Ag5In (R32) was studied in SevenNet-l3i5 (machine-learned potential), where its energy of formation equals 0.0 eV per atom. Within HSE06, ordered AlP0.6As0.4 (C2) is found to have a theoretical widest gap near the Fermi level of 2.163 eV and a theoretical gap between filled and empty levels of 2.163 eV. Within rev-vdW-DF2, a lutetium dopant on an yttrium site (next to 3 S and 3 Se) in Y8CSe3S4 (R-3m) (1 out of 16) (remark: doubtful: it includes the strain energy of another functional's geometry) is found to have a substitution energy of 0.3 eV. VRuCoGa (P4mm) was studied in PET-OMat-S (machine-learned potential), where its energy of formation equals -0.3 eV per atom. Within LDA, Ge substituting for V (site 1 of 2) in monoclinic InVO4 (C2/m) (1 in 4) is found to have a net spin moment of the cell of 1 μB and a largest spin moment on one atom of 0.310 μB. Within evGW@r2SCAN, a lead dopant on a cadmium site (site 4 of 4) in MgCd4S3Se2 (Cm) (1 out of 16) is found to have a theoretical widest gap near the Fermi level of 2.296 eV and a theoretical gap between filled and empty levels of 2.296 eV. Pb3SnS4 (R-3m) was studied in PET-MAD-S 1.6 (machine-learned potential), where its volume equals 26 Å³ per atom. Within r2SCAN+D3(BJ), a neutral Se interstitial in Mo3VS5Se3 (P3m1) (36-atom cell) is found to have a density of states within about 0.4 eV of the Fermi level of 0.130 states/eV per atom, a spin polarisation near the Fermi level of -43.08 %, a net spin moment of the cell of 2.475 μB and a largest spin moment on one atom of 0.826 μB. Within MACE-MPA-0 (machine-learned potential), LaRuFeP2 (I-4m2) is found to have a lowest optical phonon at the zone centre (negative if imaginary) of 49.75 cm⁻¹. Heusler Rh2CuSn (Fm-3m) was studied in r2SCAN, where its density of states within about 0.2 eV of the Fermi level equals 0.376 states/eV per atom and its mean Fermi velocity equals 5.396 10⁵ m/s. A freestanding sheet of InBi2Se4 (R-3m) (layer count 2) was studied in r2SCAN+D3(BJ), where its density of states within about 0.2 eV of the Fermi level equals 0.641 states/eV per atom. LiAuBr2 (R-3m) was studied in HSE06, where its hole mass (harmonic mean over directions) equals 1.145 m_e. Within HSE06, a germanium dopant on a gallium site (4-fold site) in SrFeGa4 (Pmma) (1 out of 16) (remark: doubtful: it includes the strain energy of another functional's geometry) is found to have a substitution energy of 0.2 eV. The (110) surface of GdCu (Pm-3m) (14.6 Å film) was studied in PBEsol, where its net moment equals 3.6 μB per atom. Within PBEsol, a neutral sulfur vacancy (site 3 of 3) in ordered CdS0.75Se0.25 (Pm) (32-atom supercell, referenced to the pure elements) is found to have a defect formation energy of 2.8 eV. A neutral sulfur vacancy in Ca3STe2 (P63/mmc) (36-atom supercell, referenced to the pure elements) was studied in r2SCAN, where its defect formation energy equals 5.3 eV. Within r2SCAN, a neutral zirconium vacancy (site 1 of 3) in Hf2Zr5C7 (R-3m) (cell size N_atoms = 42) is found to have a mean outward shift of the defect site's first shell of neighbours of 0.141 Å and a largest shift of a host atom of 0.143 Å. Within rev-vdW-DF2, ScHf2Al3 (Imma) is found to have a density of states within about 0.4 eV of the Fermi level of 0.750 states/eV per atom. The (11-20) surface plane of YSiO (R-3m) (film 3.8 angstroms in thickness) was studied in rev-vdW-DF2, where its theoretical band gap equals 0.3 eV. Within AM05, Sr2Sn2SeS3 (Cm) is found to have a hole mass (harmonic mean over directions) of 0.124 m_e. A neutral silver-on-antimony antisite (site 2 of 2) in AgSbTe2 (P-3m1) (cell size N_atoms = 36) was studied in r2SCAN, where its mean outward shift of the defect site's first shell of neighbours equals -0.038 Å and its largest shift of a host atom equals 0.286 Å. Within optB86b-vdW, a cadmium dopant on an aluminum site (site 3 of 4) in GaAl2N2As (P3m1) (1 out of 16) (remark: doubtful: it includes the strain energy of another functional's geometry) is found to have a substitution energy of 2.0 eV. Within r2SCAN, a neutral rhodium vacancy (4-fold site) in Rh5NiS8 (I-4m2) (cell size N_atoms = 28) is found to have a mean outward shift of the defect site's first shell of neighbours of -0.007 Å and a largest shift of a host atom of 0.063 Å. Within N12, a neutral zinc vacancy in Sr2AgZn (P4/mmm) (32-atom supercell, referenced to the pure elements) (remark: doubtful: it includes the strain energy of another functional's geometry) is found to have a defect formation energy of 0.5 eV.